Simulation summary

r²SCAN predicts that Ba₂ZrVS₆ (space group Fm-3m) has a formation energy of -1.81 eV/atom. r²SCAN gives CaAgIn₆ (space group P4/mmm) an average Bader volume per Ca atom of 18.1 Å3, an average Bader volume per Ag atom of 22.4 Å3 and an average Bader volume per In atom of 28.7 Å3. r²SCAN gives PuNi3-type GdFe₃ a real part of the dielectric function at 633 nm of -0.82 and an ε″(633 nm) of 23. r²SCAN gives lanthanum formate (space group R3m) a r2SCAN gap without SOC of 4.75 eV. r²SCAN gives CaIrInSn (space group C2/m) a calculated E_gap of 0.00 eV. HSE06 gives HfZrO4 (space group P4/nbm) a calculated minimum direct energy gap of 5.57 eV, a calculated electronic band gap Eg with SOC included of 5.50 eV and a calculated minimum direct band gap with spin-orbit coupling of 5.56 eV. r²SCAN predicts that AgBiF₄ (space group I4₁/amd) has a mn* parallel to the (001) plane of 0.87 m_e and an electron effective mass along c of 13 m_e. HSE06 predicts that lanthanum hafnate (space group Cmc2₁) has a calculated E_gap of 5.67 eV. Experiment gives La2Hf2O7 (pyrochlore, Fd-3m) an optical gap of 5.55 eV (film, indirect, annealed at 950 C, transmittance Tauc plot).